DFT results

Task: estimate the HISS result for pyrite-type PtN2.
Answer: calculated smallest direct gap 3.755 eV

Task: estimate the rev-vdW-DF2 result for NaInSeTe (I2_12_12_1).
Answer: calculated smallest direct gap 1.251 eV